formula; space group; expt.; theory; frequency of the strongest IR mode [cm-1]; absolute infrared intensity of the most intense band [km/mol]; total IR intensity [km/mol]; maximum polar LO phonon wavenumber [cm-1]
Na2Cu5Si4O14; P-1; -; PBEsol+U; 869; 2327; 15409; 1048
Cs(NH3)NH2; Pnma; -; DFT-r2SCAN; 3190; 1306; 3017; 3490
Rh2O3(II)-type aluminium oxide; -; -; DFT-r2SCAN; 542; 784; 4193; 901
Ba4B2ON4; Cmce; -; DFT-r2SCAN; 1705; 2080; 8739; 1746
SrAgBiS3; P21/m; -; r2SCAN+rVV10 and r2SCAN; 124; 688; 3028; 274
Ga2Ti2O7; P21/c; -; DFT-r2SCAN; 590; 2638; 11904; 1019
Cs2HfI6; Fm-3m; -; r2SCAN+rVV10 and r2SCAN; 154; 516; 699; 172
CsLiN2H4S2O6; P-1; -; DFT-r2SCAN; 1192; 1011; 7358; 3483
CaPb2UO6; P21/c; -; DFT-r2SCAN; 454; 1164; 9113; 649
barium nickel tetrafluoride; Cmc21; -; r2SCAN+U and HSE06; 230; 301; 1299; 524
zinc(II) sulfide; P3m1; ZnS (cubic, F-43m): zone-centre LO phonon = 349 cm⁻¹; DFT-r2SCAN; 274; 291; 533; 343
Cs3Mo2Cl9; P63/mmc; -; r2SCAN+U+rVV10 and HSE06; 321; 552; 1298; 340
dilithium cuprate; C2/m; -; r2SCAN and HSE06; 476; 856; 2357; 719
BaCu(CO3)F2; P63/m; -; r2SCAN and HSE06; 1421; 3426; 4845; 1524
BaCaGa4O8; Imm2; -; DFT-r2SCAN; 651; 892; 7756; 807
NaBaSbS3; P21/c; -; r2SCAN+rVV10 and r2SCAN; 289; 418; 1758; 351
NiPS3; C2/m; -; r2SCAN+rVV10 and PBEsol+U; 569; 385; 1080; 592
Na(N2H4)2(BH4); Cc; -; DFT-r2SCAN; 2383; 338; 4057; 3501
AgMgAsO4; I-4; -; DFT-r2SCAN; 839; 950; 3131; 892
Gd2GeO5; Pnma; -; r2SCAN and HSE06; 275; 1690; 6171; 831
K2NiO2; I4/mmm; -; r2SCAN+U and HSE06; 832; 693; 1246; 898
Suzuki-type Na6CdCl8; -; -; DFT-r2SCAN; 171; 1434; 1800; 253
RuBi4I2; I4/m; -; r2SCAN+rVV10 and r2SCAN; 184; 709; 1272; 217
Tl2SnCl6; Fm-3m; -; r2SCAN+rVV10 and r2SCAN; 315; 526; 1186; 332
Ba3Sb2O; Pbam; -; r2SCAN+rVV10 and r2SCAN; 256; 678; 2409; 296
BiWSbO6; C2; -; DFT-r2SCAN; 701; 1913; 11942; 1005
CaCr2Se4; P2/m; -; r2SCAN and HSE06; 236; 628; 1996; 297
RbP4N7; Pnma; -; DFT-r2SCAN; 1184; 3949; 17651; 1366
GaSnO(BO3); Pnma; -; DFT-r2SCAN; 1232; 1829; 6378; 1336
CaTiN2; Pmmn; -; DFT-r2SCAN; 490; 2367; 7627; 875
CaLaFeWO6; P1; -; r2SCAN+U and HSE06; 585; 1098; 10044; 765
Na4Al3Si3O12I; P-43n; -; DFT-r2SCAN; 989; 4560; 13055; 1074